fluorite-type CoSi₂ (Fm3̄m, no. 225), Zn dopant on a Co site (Zn_Co), 1 in 8 / LDA / unit cell dimension a: 5.329 angstrom / ⟨dNN⟩ (dopant site, 8-fold coordination): 2.431 angstrom / relative change in volume per atom: 2.410 %